Computed values

NaNCO in R3m, uniaxially strained by +2.4% along [0001] by PBE => theoretical smallest direct gap 4.545 eV
antifluorite Rb2Te by PBEsol => theoretical smallest direct gap 2.139 eV
HfGe in F-43m by PBEsol (remark: doubtful: the gap is so narrow that the bands may be crossed or inverted) => theoretical smallest direct gap 0.080 eV
Pb2ZrTiO6 in Pmm2 by HSE06 => theoretical smallest direct gap 3.716 eV